outward diffusion of H at the Ni/Si-terminated NiSi(111) surface, axes b < a < c, 1.3 H atoms/nm², from its most stable site up to 2.15 Å deep to that on the surface, no tunneling by rev-vdW-DF2 + harmonic transition-state theory (remark: not checked against measurements; a lower route may have been missed; almost no barrier, so only a formal rate) → log10 k (k in s⁻¹) at 200 °C 13.0, log10 k (k in s⁻¹) at 300 °C 13.1, log10 k (k in s⁻¹) at 400 °C 13.1
Si, vacancy–germanium defect pair (Vac_Si–Ge_Si), charge 0, atom: Ge with 3 Si at 2.40 to 2.52 Å, part of the defect by r2SCAN ΔSCF (remark: such values missed their lab check; the ground state's spin is unsure; one k-point can split like atoms by about 0.3 eV; less sure, as charge may have moved towards the hole) → ΔEB(Ge 2p) relative to Ge_Si (q = 0) -0.29 eV, final-state component of the Ge 2p CLS (vs. Ge_Si with q = 0) -0.34 eV
amorphous HfO2 with 6.7 F per nm², ligand transfer F* + SiBr4 → Br* + SiFBr3, which hands Br to a top Hf atom (originally bonded to 5 F and 1 O), 1.19 nm² cell by rev-vdW-DF2//r2SCAN+rVV10 (remark: r2SCAN+rVV10 missed its lab check on barriers; a higher saddle may lie on the way; one patch of a glass that a learned potential made; the barrier may be largely the molecule's release from another site; the surface is metastable, as it has a lower form) → Ea from the adsorbed state 0.85 eV, TS energy relative to separated reactants 0.25 eV, reverse barrier from the adsorbed products 0.90 eV, overall barrier including desorption (largest rise from any state to a later one) 0.85 eV
In2O3 in the amorphous phase, O atom (bonded to 4 In at 2.08 to 2.59 Å), undefected host, quenched structure no. 3 by r2SCAN (remark: such values missed their lab check; a learned potential made the glass) → nuclear quadrupole coupling constant C_Q of ¹⁷O -3.22 MHz, electric field gradient asymmetry parameter 0.72
SF6 adsorption on chlorinated rutile-phase TiO2(110) (2.6 Cl_t and 2.6 Cl_br per nm²), non-dissociative adsorption, θ = 0.87 nm⁻² by r2SCAN+rVV10 → min. d(F–Ti), adsorbate F to surface Ti 2.60 Å, largest change in d(S–F) from the free to the adsorbed molecule 0.039 Å
gas-phase dissociation HfEt(NMe2) → Hf(NMe2) + C2H5 by r2SCAN-D4//ωB97X-D3(BJ) (remark: not checked against measurements; the spin-orbit correction may lower a closed shell slightly too much) → ΔE_diss(0 K) 2.69 eV
a free-standing (001) film of 6 cation layers cut from tetragonal (P42/nmc) Hf0.5Zr0.5O2, indexed on a 3.6 × 3.6 × 5.2 Å cell, Hf and Zr in alternate planes, 2×1 cell, bare by r2SCAN+rVV10 (remark: not checked against measurements; it may have no barrier to the lower form; only metastable) → average nearest-neighbour bond length in cation plane 1 counted inwards from the surface (mean of upper and lower faces) 2.049 Å, average nearest-neighbour bond length in cation plane 2 counted inwards from the surface (mean of upper and lower faces) 2.110 Å, average nearest-neighbour bond length in cation plane 3 counted inwards from the surface (mean of upper and lower faces) 2.131 Å
indium-doped wurtzite GaN (16.7% of cation sites), (0001) film, -2% biaxial strain, one Ga40In8N48 SQS by PBEsol (remark: the same calculation in r2SCAN+rVV10 missed its lab check) → high-frequency relative permittivity ε∞ perpendicular to c 6.10, out-of-plane optical dielectric constant (parallel to c) 6.48